First-principles data

[r2SCAN] AgZn2AlTe4 in I-42m: heat of formation = -0.50 eV/atom